According to r2SCAN+D4, I$_{7}$NbSc$_{6}$Te$_{7}$ (P321, no. 150) has a ΔE$_{f}$ of -1.25 eV atom⁻¹. At the r²SCAN level, B$_{6}$Ni$_{20}$Zn$_{3}$ (Fm$\bar{3}$m, no. 225) shows a rigidity modulus of 91 GPa and a Young's modulus of 241 GPa. According to r²SCAN, CsGa$_{2}$Sb$_{2}$Zr$_{4}$ (Cmmm, no. 65) has a V/N of 25.1 Å³/atom. At the GGA-PBEsol level, Nb$_{4}$S$_{4}$Ta (I4/m, no. 87) shows a total magnetic moment per atom of 0.00 μB/atom.